DFT results

Mg2Ge (111) on HfSe2 (0001) by r2SCAN+rVV10 with HSE06 band edges -> VBO (Mg2Ge − HfSe2) 0.86 eV, CBO (Mg2Ge − HfSe2) 0.28 eV
Ga2AsSb (001) with a ZrIr3 overlayer by DFT (r2SCAN) -> specific interface energy γi 0.52 J/m^2